Simulation summary

| Formula | Space group | Functional | Density of states within about 0.2 eV of the Fermi energy [states/eV per atom] | Average v_F [10⁵ m/s] |
|---|---|---|---|---|
| rocksalt GaAs | Fm3̄m, No. 225 | r2SCAN+SOC | 0.499 | 9.261 |